DFT results

CH$_3$C(CH)O on the mixed aluminum/ruthenium-terminated RuAl (110) surface | rev-vdW-DF2 | d$_{min}$(C–Ru), adsorbate C to surface Ru 2.06 Å | d$_{min}$(C–Al), adsorbate C to surface Al 2.34 Å | d$_{min}$(O–Al), adsorbate O to surface Al 1.92 Å | d$_{min}$(O–Ru), adsorbate O to surface Ru 2.28 Å | maximum C-H bond length within the adsorbate 1.11 Å | largest C-C bond length inside the adsorbate 1.50 Å
adsorbed CF$_2$ on clean RuO$_2$(110), coverage 0.85 per nm², intact | rev-vdW-DF2 | d$_{min}$(C_ads-Ru_surf) 2.17 Å